DFT results

We ran PBE on Ba6EuS7 (R-3) and found that its maximum local magnetic moment is 6.77 Bohr magnetons, its magnetisation μ0M is 0.18 T, its magnitude of the spin polarisation of the Fermi-level density of states is 79 % and its energy gain of the FM state over the most stable alternative spin configuration is 1 meV per magnetic atom. When LaYAl2O6 (R32) is calculated with r2SCAN, the density ρ is 5.95 g/cm^3, the signed distance to the hull of all other phases (positive above) is 32 meV/atom and the cohesive energy is 6.82 eV atom⁻¹. When LiCuF4 (P-3) is calculated with r2SCAN, the mean atomic volume is 10.1 A^3/atom. We ran HSE06 on CsHgCl3 (P4/mbm) and found that its computed direct band gap is 3.11 eV, its density ρ is 4.45 g/cm^3 and its signed distance to the hull of all other phases (positive above) is 15 meV/atom.